formula	space group	theory	energy of mixing from MnB2 and WB2 in the R-3m structure [meV/atom]
monoclinic MnWB4	P2_1/m, No. 11	SevenNet-l3i5 (machine-learned potential)	-27.57